Simulation summary

At the PET-OMAD-S+D3(BJ) (machine-learned potential) level, CsCl-type cesium bromide shows an average volume per atom of 35.5 Å³ per atom.
According to PBEsol, PbCd5Se2S3Te (space group Cm) has an average volume per atom of 28.8 Å³ per atom.
At the r2SCAN+D3(BJ) level, Bi3SbS6 (space group Cm) shows an average volume per atom of 25.8 Å³ per atom.
At the LDA level, In6Al2As5PSb2 (space group Imm2) shows an average volume per atom of 27.6 Å³ per atom.
According to PBEsol, InGa2Al3As5P (space group Cm) has an average volume per atom of 23.1 Å³ per atom.
At the PET-OMat-S (machine-learned potential) level, Pt6CoIrSi8 (space group Cm) shows an average volume per atom of 14.8 Å³ per atom.
According to r2SCAN, Ca3Au3PSb2 (space group P-6) has an average volume per atom of 22.7 Å³ per atom.
At the MACE-MPA-0 (machine-learned potential) level, BaPt5 (space group P6/mmm) shows an average volume per atom of 20.0 Å³ per atom.